Computed values

formula	space group	system	method	remark	result
surface reaction SiH2Cl2* → SiHCl2* + H* on silicon-terminated NbSi2(10-12) precovered with 7.8 CH3O/nm²	-	A = 1.53 nm²	optB88-vdW//rev-vdW-DF2	the same calculation in rev-vdW-DF2 missed its lab check on clean surfaces' barriers; the surface itself rearranges; the saddle has no imaginary mode on a rigid slab; the layer rearranges into a higher form than its reference, and a lower one may exist	reverse activation barrier from the separately adsorbed products 0.78 eV
4H-SiC	-	carbon antisite on the silicon site neighboring a vanadium substitutional on silicon, 4H polytype, charge 0, C1 symmetry, local vibrational mode: the highest of 6, mostly of atoms other than the defect's C, in a phonon gap	r²SCAN	its lab check passed, but had no case like this	harmonic wavenumber 710 cm-1; harmonic wavenumber (96-site cell, one k-point) 706 cm-1; harmonic wavenumber (¹³C in place of ¹²C at the defect's C) 709 cm-1; harmonic wavenumber (¹³C in place of ¹²C at a C 1.67 Å from the defect's C) 704 cm-1
BaSnO3	Pm-3m	cubic perovskite structure, in tension along [100], other stresses relaxed	r²SCAN	-	stiffness of the softest long-wavelength acoustic wave (at 5% tensile strain) 78.3 GPa
gas-phase protolysis MoO2(acac)2 + HN(CH3)2 → MoO2(N(CH3)2)(acac) + Hacac	-	Hacac: acetylacetone (enol), acac: acetylacetonate	ωB97X-D3(BJ)	-	Mo-N distance (new bond in the first product) 1.92 Å; Mo-N Mayer bond order (new bond in the first product) 1.09; Hirshfeld charge on the Mo in the first product 0.91 e; H-O distance (new bond in the second product) 1.01 Å; H-O Mayer bond order (new bond in the second product) 0.86
amorphous In-Ga-O with In:Ga = 1:5	-	O atom (of a hydroxyl; neighbours Ga at 1.87 Å (which has 5 O), Ga at 2.14 Å (5 O); H at 0.971 Å; 0.97 Å from the defect) at interstitial H (charge -1; as a hydroxyl; nearest metals Ga at 2.3 Å, Ga at 2.8 Å, Ga at 2.8 Å, Ga at 2.8 Å and Ga at 3.2 Å)	r²SCAN	not checked against measurements; a learned potential made the glass; the structure isn't a minimum in HSE06; metals trap two of the electrons, and in HSE06 such forms are almost never as stable as charge +1; without the cell's charged background, about 0.2 eV higher per unit of positive charge; with the core hole its sign may differ	initial-state O 1s binding-energy shift (relative to its element's mean in the defect-free film) 0.53 eV; initial-state O 1s binding-energy shift (relative to the same atom without the defect) 0.47 eV
gaseous AlMe2(CH2tBu)	-	name: dimethyl(neopentyl)aluminium	binary-encounter-Bethe (BEB) theory on G0W0 levels//ωB97X-D3(BJ)	not checked against measurements	electron-impact ionization rate coefficient (Maxwellian electrons, kT = 2 eV) 5.5e-16 m³/s; electron-impact ionization rate coefficient (Maxwellian electrons, kT = 3 eV) 4.8e-15 m³/s; electron-impact ionization rate coefficient (Maxwellian electrons, kT = 5 eV) 3.3e-14 m³/s; electron-impact ionization rate coefficient (Maxwellian electrons, kT = 10 eV) 1.8e-13 m³/s
α-quartz GeO2	P3121	Al on Ge's site next to Si on Ge's site, charge +1, spin 1, about C1 symmetry, nucleus: O with 1 Si at 1.60 Å and 1 Ge at 1.76 Å, 4.94 Å from the atom with the most spin	HSE06	-	principal ¹⁷O hyperfine value (smallest in size) 1.61 MHz; principal ¹⁷O hyperfine value (middle in size) 1.72 MHz; principal ¹⁷O hyperfine value (largest in size) -15.4 MHz; core-polarization part of the isotropic ¹⁷O hyperfine coupling 4.63 MHz
beta-Ga2O3	-	Ti_Ga, charge 0, spin 1/2, on the Ga site with 6 O at a mean 2.00 Å, about Cs symmetry, nucleus: Ga with 6 O at 1.93 to 2.07 Å, 3.07 Å from the atom with the most spin, mean of 2 alike	r2SCAN on HSE06 geometries	the sign means little, as η is near 1	quadrupole coupling eQVzz/h of ⁶⁹Ga -6.56 MHz
*MoO2I2 → *MoOI2 + *O on Mo(321) predosed with iodine to 5.4 atoms nm⁻²	-	A = 1.11 nm²	RPBE//rev-vdW-DF2	the barrier may be far too high, as the path may not begin at the reactant's lowest pose	energy of the transition state relative to the gas-phase reactant -0.41 eV; energy of the transition state less that on the clean surface, both relative to the gas 4.32 eV
TS2, oxidation of Si-Ge by H2O2 in water, cluster Si(OH)2F-GeH3 (model of SiGe)	-	3 further explicit waters, etchant at 1 mol/L, multistep oxidation; at this point: Ge-O forms, Si-Ge breaks, O-O breaks and H transfer	ωB97M-V/SMD//B3LYP-D4	-	Si-Ge Wiberg bond order (bond to the leaving group) 0.63; intrinsic atomic orbital charge on the central Si 1.70 e; intrinsic atomic orbital charge on the leaving Ge 0.15 e
interstitial H in amorphous In-Sn-Zn oxide (In:Sn:Zn = 3:1:2)	-	mean over O sites bonded to 1 In + 1 Sn + 1 Zn	r²SCAN	a learned potential made the glass; not checked against measurements	energy relative to the average O site (charge +1) -0.25 eV
tetragonal (P42/nmc) HfO2 with La on 3.12% of the cation sites and H on 1.56% of the anion sites	-	stress-free, one quasi-random Hf31LaO63H cell	r2SCAN+rVV10	-	effective coordination number of La 7.8; mean bond length of La 2.408 Å; effective coordination number of Hf 6.5; mean bond length of Hf 2.130 Å; effective coordination number of O 3.2; mean bond length of O 2.136 Å